Simulation summary

According to r2SCAN+rVV10, a gain peak (mostly the C-H stretch of CH bonded to two C) in the infrared difference spectrum (after less before, reacting groups only, field normal to the surface, 20 cm-1 line width) of the step O-H* + SiPh(OMe)3 → O-SiPh(OMe)2* + MeOH on α-cristobalite SiO2(101) with 4.9 single silanols per nm² (1.6 nm² cell) (remark: not checked against measurements; the product may have lower forms) has a ΔIIR gained per cell (equal-height single line) of 18 km/mol.
According to r2SCAN+rVV10, a gain peak (mostly the symmetric Ge-H stretch of GeH2 bonded to Ge) in the infrared difference spectrum (after less before, reacting groups only, field normal to the surface, 20 cm-1 line width) of the step Ge2H6(g) → Ge2H5* + H* (at neighbouring atoms of two dimers in one row (bare Si and bare Si)) on Si(001)-2×1 surface without adsorbates (simulation cell of 2.4 nm²) (remark: not checked against measurements; this method's intensities are noisy on Si and Ge, and weak ones by twofold or more; the product may have lower forms) has a ΔIIR gained per cell (equal-height single line) of 39 km/mol.